V₂RhGa intermetallic (P4/mmm, No. 123) / WC (remark: doubtful) / mean Fermi velocity 3.022 10⁵ m/s
NiPtCuAl intermetallic (Pmmm, No. 47) / SCAN (remark: doubtful) / mean Fermi velocity 4.478 10⁵ m/s